First-principles data

- monoclinic Ru-Ir-Co compound RuIr3Co [C2/m], (001)-oriented surface, 10.1 Å thick layer: SevenNet-0 (machine-learned potential) γ_surf 2.55 J/m²
- cubic Mo-Pd compound MoPd12 [Im-3], (001)-oriented surface, 7.3 Å thick layer: DFT-HSE06 (remark: doubtful: it includes the strain energy of another functional's geometry) γ_surf 1.59 J/m²
- tetragonal Sr-Ni-Ga compound SrNi2Ga2 [I4/mmm], (100)-oriented surface, 12.4 Å thick layer: DFT-PBEsol γ_surf 1.13 J/m²
- rhombohedral Ba-Mg-Pd-Al compound BaMgPdAl [R3m], (11-20)-oriented surface, 11.2 Å thick layer: mBEEF (remark: doubtful: it includes the strain energy of another functional's geometry) γ_surf 0.69 J/m²
- rhombohedral scandium zirconium nitride ScZrN2 [R-3m], (11-20)-oriented surface, 9.6 Å thick layer: DFT-HSE06 (remark: doubtful: it includes the strain energy of another functional's geometry) γ_surf 3.04 J/m²
- rhombohedral Ru-Rh-Co compound Ru2Rh2Co3 [R3m], (11-20)-oriented surface, 5.2 Å thick layer: PET-OMat-S (machine-learned potential) γ_surf 2.43 J/m²
- CaGeO3 perovskite [Pnma], (100) surface, 8.0 Å film: DFT-HSE06 γ_surf 1.18 J/m²
- BaNiGa2 [Cmcm], (001) surface, 7.1 Å film: DFT-r2SCAN γ_surf 0.86 J/m²
- LiUO3 [R3c], (11-20) surface, 10.8 Å film: DFT-PBEsol γ_surf 1.04 J/m²
- tetragonal Co-Pt-Zn compound Co4Pt5Zn [P4/mmm], (110)-oriented surface, 5.7 Å thick layer: DFT-r2SCAN γ_surf 2.05 J/m²
- tetragonal Ta-Pt compound TaPt4 [I4/m], (110)-oriented surface, 13.3 Å thick layer: DFT-HSE06 (remark: doubtful: it includes the strain energy of another functional's geometry) γ_surf 2.18 J/m²
- monoclinic Mg-Zn compound MgZn2 [C2/c], (001)-oriented surface, 4.8 Å thick layer: DFT-r2SCAN γ_surf 0.59 J/m²
- rhombohedral Pd-Ni compound Pd5Ni [R32], (10-10)-oriented surface, 4.0 Å thick layer: MEAM (force field) γ_surf 1.59 J/m²
- tetragonal lanthanum osmium germanide LaOsGe3 [I4mm], (100)-oriented surface, 8.8 Å thick layer: WC (remark: doubtful: it includes the strain energy of another functional's geometry) γ_surf 1.32 J/m²
- cubic Mn-Au-Ga compound MnAu2Ga [Fm-3m], (110)-oriented surface, 4.5 Å thick layer: PET-OMat-S (machine-learned potential) γ_surf 0.73 J/m²
- SrAl2H2 [P-3m1], (11-20) surface, 6.8 Å film: vdW-DF2 (remark: doubtful: it includes the strain energy of another functional's geometry) γ_surf 0.95 J/m²
- tetragonal palladium telluride Pd4Te [P-42_1c], (110)-oriented surface, 15.2 Å thick layer: optB88-vdW (remark: doubtful: it includes the strain energy of another functional's geometry) γ_surf 0.53 J/m²
- cubic rhodium [Fm-3m], (001)-oriented surface, 17.0 Å thick layer: optB88-vdW (remark: doubtful: it includes the strain energy of another functional's geometry) γ_surf 2.65 J/m²
- Ni2ZrGe2 [I4/mmm], (100) surface, 3.8 Å film: HSE12s (remark: doubtful: it includes the strain energy of another functional's geometry) γ_surf 1.80 J/m²
- tetragonal Na2O4PTl [I-42m], (100)-oriented surface, 8.4 Å thick layer: DFT-r2SCAN γ_surf 0.60 J/m²
- cubic Cr-Rh compound CrRh3 [Pm-3m], (111)-oriented surface, 8.6 Å thick layer: DFT-PBEsol γ_surf 2.54 J/m²
- tetragonal Yb-Pb compound YbPb [P4/mmm], (110)-oriented surface, 5.0 Å thick layer: r2SCAN+SOC (remark: doubtful: it includes the strain energy of another functional's geometry) γ_surf 0.62 J/m²
- copper molybdate-III, (100)-oriented surface, 9.3 Å thick layer: DFT-r2SCAN (remark: not the ground state) γ_surf 2.56 J/m²
- monoclinic Ge2Sb2SeTe4 [Cm], (010)-oriented surface, 5.9 Å thick layer: DFT-HSE06 (remark: doubtful: it includes the strain energy of another functional's geometry) γ_surf 0.03 J/m²